DFT results

crystal; space group; system; method; remark; result
o-HfO2; Pca21; point defect Ti_Hf, charge -2, spin 1, about C1 symmetry, nucleus: Hf with 7 O at 2.06 to 2.28 Å, 3.51 Å from the atom with the most spin; r²SCAN on HSE06 geometries; the electron may be partly the host's own; spin density integrated over the atom's Voronoi cell 0.005 electrons
4H-SiC; P63mc; B_Si–F_i pair, 4H polytype, charge -1, spin 1/2, on the quasi-cubic site of Si, about C1 symmetry, nucleus: F with 1 B at 1.39 Å, part of the defect, 1.9 Å from the atom with the most spin; hybrid DFT (HSE06); this charge is never the stable one; "spin density integrated over the atom's Voronoi cell 0.077 electrons; spin-up minus spin-down s occupation in the atom's PAW sphere 0.012 electrons; local p-channel spin population (PAW-sphere projection) 0.053 electrons"